First-principles data

## SiN2 in Pa-3
PET-OMAD-S (machine-learned potential) results
remark: without LO-TO splitting
top zone-centre optical mode: 1079 1/cm

## BaCaIr2N2 (barium calcium iridium nitride) in P-4m2, #115
DFT (PBEsol) results
bulk modulus B0: 121 GPa

## intermetallic Nb2MoCo in P4/mmm, #123, +3.6% uniaxial strain along [001], other dimensions held
SevenNet-l3i5 (machine-learned potential) results
total energy per atom referenced to zero strain: 14.11 meV/atom
σ (uniaxial, tension positive): 7.538 GPa

## intermetallic NiPtAl2 in Fm-3m, #225
rSCAN results
formation energy: -0.86 eV atom⁻¹